First-principles data

A neutral O interstitial (O_i) in NbMoS2Se2 in Pmm2 (24-atom supercell) was studied in SG4, where its N(E) within ~0.4 eV of EF equals 0.459 states/eV per atom.
Within optPBE-vdW, D022 NbAl3 is found to have a N(E) within ~0.4 eV of EF of 0.184 states/eV per atom.
Hf-site Ru (Ru_Hf) in hafnium nickel silicide (HfNi2Si2) in I4/mmm (1/5 substitution) was studied in r²SCAN+SOC, where its N(E) within ~0.4 eV of EF equals 0.499 states/eV per atom.
Ir-site Rh (Rh_Ir) (site 2 of 3) in W-Ir-Pt compound W2Ir5Pt in Amm2 (1/20 substitution) was studied in DFT (LDA), where its N(E) within ~0.4 eV of EF equals 0.677 states/eV per atom.
Within r²SCAN+SOC, a neutral Ca vacancy (3-fold site) in Ca5Bi3 in P63/mcm (32-atom cell) is found to have a N(E) within ~0.4 eV of EF of 0.202 states/eV per atom.
magnesium osmium ruthenium oxide (Mg2OsRuO8) in P2 was studied in DFT (r2SCAN) (remark: doubtful), where its N(E) within ~0.4 eV of EF equals 0.330 states/eV per atom, its spin polarisation in the vicinity of the Fermi level equals -16.84 %, its highest spin magnetic moment among all atomic sites equals 1.698 μ_B and its alloy formation enthalpy from the P2/c parent compounds MgRuO4 and MgOsO4 equals -52.22 meV per atom.
Mo-site Pb (Pb_Mo) (8-fold site) in Mo5Ge3C in P63/mcm (1/20 substitution) was studied in hybrid DFT (HSE06), where its N(E) within ~0.4 eV of EF equals 0.521 states/eV per atom.
A neutral Sc self-interstitial (Sc_i) in Mg-Sc-Hf compound Mg2Sc3Hf in P4/mmm (24-atom supercell) was studied in DFT (r2SCAN), where its N(E) within ~0.4 eV of EF equals 1.022 states/eV per atom.
A neutral Ir vacancy (V_Ir) in LaIr2GeSi in I4mm (25-atom supercell) was studied in r²SCAN+SOC, where its N(E) within ~0.4 eV of EF equals 0.393 states/eV per atom.
Sc-site La (La_Sc) in Sc-Ta-Al compound ScTaAl4 in F-43m (1/4 substitution) was studied in MS1, where its N(E) within ~0.4 eV of EF equals 0.322 states/eV per atom.
Within hybrid DFT (HSE06), rubidium potassium palladium fluoride (Rb2KPdF6) in I4/m is found to have a N(E) within ~0.4 eV of EF of 0.279 states/eV per atom.
Within AM05, PuRh2 in Fd-3m is found to have a N(E) within ~0.4 eV of EF of 2.217 states/eV per atom, a spin polarisation in the vicinity of the Fermi level of 75.37 % and a highest spin magnetic moment among all atomic sites of 4.969 μ_B.